Q: What does r²SCAN+rVV10 give for an unsupported 6-cation-layer Hf0.5Zr0.5O2 (001) slab cleaved from the tetragonal P42/nmc phase (indexed on a 3.6 × 3.6 × 5.2 Å cell, Hf and Zr in alternate planes, with 1 × (3 O replaced by 2 N) on each face per 26 Å² cell) (remark: not checked against measurements; the film left that phase as it relaxed, and what it became depends on the search)?
A: The out-of-plane distance between metal-ion layers 1 and 2, numbered from each free surface and averaged over the two is 2.468 Å, the out-of-plane distance between metal-ion layers 2 and 3, numbered from each free surface and averaged over the two is 2.598 Å and the out-of-plane distance between metal-ion layers 3 and 4, numbered from each free surface and averaged over the two is 2.620 Å.

Q: What does r²SCAN+rVV10 give for a free-standing (100) film of 6 cation layers cut from polar orthorhombic (Pca21) HfO2 (polar axis c, with 2 HCl taken up on each face per 25 Å² cell) (remark: not checked against measurements)?
A: The out-of-plane distance between metal-ion layers 1 and 2, numbered from each free surface and averaged over the two is 2.637 Å, the out-of-plane distance between metal-ion layers 2 and 3, numbered from each free surface and averaged over the two is 2.620 Å and the out-of-plane distance between metal-ion layers 3 and 4, numbered from each free surface and averaged over the two is 2.617 Å.

Task: estimate the r²SCAN+rVV10 result for a freestanding (101)-oriented ZrO2 thin film 12 cation layers thick, cut from the ferroelectric orthorhombic Pca2_1 phase (3 adsorbed H2O per face in a 37 Å² cell, negative face given 1 H⁺ taken from the positive face, polar direction c) (remark: not checked against measurements).
Answer: cation-plane spacing d(1–2), numbered inwards from the face at the positive end of the polarisation 1.654 Å, cation-plane spacing d(2–3), numbered inwards from the face at the positive end of the polarisation 1.912 Å, cation-plane spacing d(3–4), numbered inwards from the face at the positive end of the polarisation 1.791 Å, cation-plane spacing d(4–5), numbered inwards from the face at the positive end of the polarisation 1.836 Å, cation-plane spacing d(5–6), numbered inwards from the face at the positive end of the polarisation 1.826 Å and cation-plane spacing d(6–7), numbered inwards from the face at the positive end of the polarisation 1.828 Å